When the reaction [C6H5N]H* + Hf(NMe2)4 → [C6H5N]Hf(NMe2)3* + HNMe2 (Hf(NMe2)4 = tetrakis(dimethylamido)hafnium) at a full inhibitor layer of aniline (bound by aniline → C6H6N* + H*; 2.7 per nm²), less one molecule per cell, on bare NiSi(010) surface, indexed in Pnma with b as the shortest axis (1.13 nm² cell) is calculated with r²SCAN+rVV10 (remark: the slab has a lower form), the smaller reactive H-N separation at the transition state is 1.28 angstrom, the longer of the two H-N distances involved in the reaction at the transition state is 1.36 angstrom, the smaller reactive Hf-N separation at the transition state is 2.20 angstrom and the longer of the two Hf-N distances involved in the reaction at the transition state is 3.88 angstrom.